First-principles data

With DFT-PBEsol, we obtain for the point defect Sb_W in AlO4W [Cmmm] (on 1 of 4 sublattice sites) (remark: doubtful: the average over energy may be far from the value at the Fermi level itself, and can even change the other way) a mean density of states in a window of roughly ±0.4 eV centred on E_F of 0.242 states/eV per atom.

Calculations on the point defect As_P (site 3 of 3) in AgLa2P4Pd3 [P-4m2] (with 25% arsenic) with LAK yield a mean density of states in a window of roughly ±0.4 eV centred on E_F of 0.327 states/eV per atom.

Calculations on a neutral Ge-on-Au antisite in Ba3Au2Ge4 [C2/m] (27-atom cell) with DFT-r2SCAN yield a mean density of states in a window of roughly ±0.4 eV centred on E_F of 0.431 states/eV per atom.

Calculations on the point defect V_Sr^{0} (site 1 of 2) in Al2HfO9Sr3 [P-3m1] (45-atom host supercell) with WC yield a mean density of states in a window of roughly ±0.4 eV centred on E_F of 0.676 states/eV per atom.

Calculations on the point defect Nb_Ru^{0} (8-fold site) in AlNb2Ru3 [P4/mmm] (24-atom host supercell) with r2SCAN+D3(BJ)-ATM+SOC yield a mean density of states in a window of roughly ±0.4 eV centred on E_F of 0.450 states/eV per atom.

Calculations on the point defect V_Rh^{0} in Mg2RhZr [C2/m] (32-atom host supercell) with HSEsol yield a mean density of states in a window of roughly ±0.4 eV centred on E_F of 0.455 states/eV per atom.

With DFT-HSE06, we obtain for the point defect S_C in AlCTaTi [P-6m2] (on 1 of 8 sublattice sites) a mean density of states in a window of roughly ±0.4 eV centred on E_F of 0.299 states/eV per atom.

With DFT-PBEsol, we obtain for the point defect V_Si^{0} in AlBaSi2Zn [I-4m2] (25-atom host supercell) a mean density of states in a window of roughly ±0.4 eV centred on E_F of 0.357 states/eV per atom.